Computed values

With PBEsol on HSE06 geometries, we obtain for V(Ga)-Sn(Ga) in GaN (gallium nitride) (charge +1, spin 3/2, about Cs symmetry, nucleus: Ga with 4 N at 1.93 to 1.94 Å, 1.94 Å from the atom with the most spin, mean of 2 alike) (remark: the ground state is unsure; the isotropic part lacks core polarization) an A_iso(⁶⁹Ga) of -29.4 MHz and a Ga-69 dipolar hyperfine constant A_dip (A∥ = A_iso + 2A_dip) of 1.29 MHz. Calculations on Hf(Ga)-Ca(Ga) in β-gallium oxide (charge +1, spin 1/2, on the Ga site with 6 O at a mean 2.00 Å and the Ga site with 6 O at a mean 2.00 Å, about C1 symmetry, nucleus: Ga with 6 O at 1.94 to 2.08 Å, 4.35 Å from the atom with the most spin) with HSE06 (remark: the isotropic part lacks core polarization) yield an A_iso(⁶⁹Ga) of -9.55 MHz and a Ga-69 dipolar hyperfine constant A_dip (A∥ = A_iso + 2A_dip) of 0.79 MHz. Calculations on the point defect Zr(Ga) in GaAs (gallium arsenide) (charge 0, spin 1/2, about D2 symmetry, nucleus: Ga with 4 As at 2.44 to 2.45 Å, 8.04 Å from the atom with the most spin, mean of 4 alike) with HSE06 (remark: the isotropic part lacks core polarization) yield an A_iso(⁶⁹Ga) of 5.68 MHz and a Ga-69 dipolar hyperfine constant A_dip (A∥ = A_iso + 2A_dip) of 0.23 MHz.